Simulation summary

At the HSE06 level, Pb4Mg3Se2Te5 (R3m, rhombohedral) shows a calculated energy band gap of 1.09 eV.
According to PBEsol, Ba3Ca3SeS5 (Cm, monoclinic) has a calculated energy band gap of 1.86 eV.
According to HSE06, Nb4VRu intermetallic (P4/mmm, tetragonal) has a calculated energy band gap of 0.00 eV.
At the r2SCAN level, CdHgS2 (Pmc21) shows a calculated energy band gap of 0.70 eV.
At the HSE06 level, Ga2AlPBi2 (I-4m2, tetragonal) shows a calculated energy band gap of 0.00 eV.
According to DD-r2SCANH, Sr2Hf3S8 (C2/m) (at 4 GPa) has a calculated energy band gap of 2.92 eV.
According to PBEsol, BaCaZn intermetallic (I4mm, tetragonal) has a calculated energy band gap of 0.00 eV.
According to SCAN, TiGaAl2 intermetallic (I4/mmm, tetragonal) (constrained to the ZrGaAl2 lattice) has a calculated energy band gap of 0.00 eV.
At the HSE06 level, ZrHfRu2 (Fm-3m) shows a calculated energy band gap of 0.00 eV.
According to TASK, barium zinc platinum oxide (BaZnPt2O6) (Amm2, orthorhombic) has a calculated energy band gap of 1.35 eV.
At the r2SCAN level, GaAsSSe3 (P1, triclinic) (constrained to the GaPSSe3 lattice) shows a calculated energy band gap of 1.15 eV.
At the HISS+SOC level, cadmium mercury zinc selenide (CdHg2Zn2Se5) (R3m, rhombohedral) ((0001) in-plane biaxial strain of +2.4%) shows a calculated energy band gap of 1.02 eV.